Within golden-rule ionisation rates on PBE orbitals with energies matched to HSE06, 1.3 µm of InP, doped to 1.5e16 cm⁻³ is found to have an electron impact ionization threshold of 3.56 eV.
Within r2SCAN+rVV10, the TiNiSi-type LaPtSn (101) surface is found to have an E_surf of 1.08 J/m2.
Er2Ni2Ga in #71 was studied in r²SCAN, where its volume equals 17.7 Å3/atom.
Within r²SCAN, LaIr3 in #166 is found to have a volume of 18.5 Å3/atom.
Within r²SCAN, Ba2YPaO6 in #14 is found to have a magnetic moment of 0.00 μ_B/atom.
lithium-doped ZnO with a dopant concentration of 10^15.5 cm⁻³, annealed at 950 °C after growth at 950 °C, an anion share of 1 and a hydrogen partial pressure of 10^0 bar was studied in VASP (PBEsol) (remark: hydrogen from H2 or its compound with the anion, whichever gives it the lower chemical potential), where its 300 K Fermi level equals 0.268 eV, its log10 concentration at the solubility limit (at./cm³) equals 21.05 and its chemical-potential supersaturation equals -1.83 eV.
Within DD-r2SCANH with spin-orbit coupling, gahnite (ZnAl2O4) is found to have a theoretical band-gap energy of 7.82 eV.
SnS, doped with 10^18.6 cm⁻³ Na, grown at 400 °C with anion share 0.7 was studied in our DFT code (r2SCAN) (remark: in holes, at the solubility limit), where its doping limit in cm⁻³ (log10) equals 20.32.
Pd6B in #13 was studied in r²SCAN, where its mass density equals 11.00 g/cc, its formation energy with respect to competing phases equals 35 meV atom⁻¹, its cohesive energy Ec equals 4.56 eV/atom and its total density of states (TDOS) at EF equals 0.63 per eV per atom.
Within VASP (PBEsol), silicon (dopant: gallium, concentration: 10^19 atoms/cm³, growth temperature: 1100 °C) (remark: in holes, at the solubility limit) is found to have a doping limit in cm⁻³ (log10) of 20.22.
hBN with C on B(0,0) B(1,-1) B(1,1) N(0,-1) N(0,0) N(1,1) at (+1, 0)% strain was studied in r2SCAN Berry phase and orbital centroids, where its excited-to-ground-state difference in static dipole moment (Δμ) equals 16.6 D.
BaMg2(SO4)3 in #167 was studied in HSE06, where its theoretical minimum vertical gap between the valence and conduction bands equals 7.26 eV.